Computed values

compound & space group & theory & remark & theoretical E$_{g}$ [eV] & lab value \\
\hline
HgMg$_{3}$Se$_{4}$ & P$\bar{4}$3m, No. 215 & LMBJ & - & 2.33 & - \\
OsV$_{2}$ & P$\bar{3}$m1, No. 164 & HSE06 & - & 0.00 & - \\
2H-SiC & P63mc & HSE06 & - & 3.30 & band gap 3.2 eV (2H) \\
La$_{4}$Se$_{5}$S & P$\bar{1}$, No. 2 & SCAN+rVV10 & - & 1.90 & - \\
CuHg2GaTe4 & I-4 & r²SCAN & doubtful: the gap is so narrow that the bands may be crossed or inverted & 0.03 & - \\
SrCa2N2 & P-3m1 & HSE06 & - & 2.62 & - \\
AgHg2GaS4 & I-42m & LDA & doubtful: the gap is so narrow that the bands may be crossed or inverted & 0.04 & - \\
lithium tetrathioantimonate & I$\bar{4}$2m, No. 121 & LDA & - & 2.08 & - \\